Calculations on FeF4 (I41/amd) with r²SCAN yield a formation energy from the elements of -2.09 eV/atom. Calculations on HfWO$_{4}$ (P2$_{1}$/c) with r²SCAN yield a G-modulus of 120 GPa and a Young's modulus of 313 GPa. Calculations on Ti$_{5}$GaN$_{2}$ (Cmcm) with the learned potential PET-MAD, at its own relaxed structure and not DFT's yield an equilibrium volume predicted by a machine-learned interatomic potential of 13.12 Å3/atom, a ML-potential energy of formation for structures optimised with the same potential of -1.282 eV/atom and a MLIP energy above competing phases (MLIP-relaxed structures) of 0.0 meV/atom. Calculations on BiAlRuTe$_{5}$ (Pnma) with r²SCAN+rVV10 yield a density ρ of 6.46 g/cc, a signed distance to the hull of all other phases (positive above) of 113 meV/atom and an E$_{coh}$ of 3.48 eV/atom. Calculations on Sr3O(OH)4 (P-3m1) with r²SCAN+rVV10 yield a cell volume per atom of 13.5 Å3/atom. Calculations on VCr3Ni3 (P-6m2) with r²SCAN (remark: the magnetic order is undecided) yield a maximum local moment m$_{max}$ of 1.00 μB, a μ_0M_s of 0.00 T, an absolute value of the spin polarization at E$_{F}$ of 0.00 % and an energy of the lowest non-ferromagnetic order relative to the ferromagnetic state of -15 meV per magnetic atom. With r²SCAN+rVV10, we obtain for RuSF$_{2}$ (P2$_{1}$/c) a cell volume per atom of 13.9 Å3/atom. With r²SCAN+U+rVV10, we obtain for MnBr$_{2}$ (P-3m1) a G-modulus of 15 GPa and a Young's modulus of 38 GPa.